DFT results

We ran HSE06 ΔSCF on r2SCAN+rVV10 geometries on a surface Hf atom (bonded to 5 O, and to 2 O of the adsorbate; 0.8 Å below the adsorbate-free surface's top heavy atom) beside reacted Si(OEt)4 (split into C6H15O3Si (on Hf and O) and C2H5O (on Hf)) on bare (001) surface of monoclinic HfO2 (coverage 0.95 per nm²) (remark: its lab check passed, but had no case like this; the surface is metastable, as it has a lower form; its calibration, in a metal, may not carry over; other products may be lower; less sure for a transition metal in a compound) and found that its E_B(Hf 4f7/2) (adsorbate-free surface E_vac = 0, calibrated to one experimental line) is 22.34 eV.